compound	space group	method	result
Ti₄GeSi₇ (23-1) surface	P-1, #2	r2SCAN	electron work function 4.48 eV
Hf₄GaAlC₂ (hafnium gallium aluminum carbide)	P-6m2, #187	r2SCAN	net spin moment 0.00 Bohr magnetons per atom
W₂FeB₂ (tungsten iron boride)	P4/mbm, #127	r2SCAN	elastic shear modulus 199 GPa; Young's modulus (Y) 495 GPa
Ho₂CuS (holmium copper sulfide)	Cmcm, #63	r2SCAN	mass per unit volume 8.46 g/cc; E_hull (compound itself excluded from the hull) -15 meV per atom; total density of states (TDOS) at EF 0.46 per eV per atom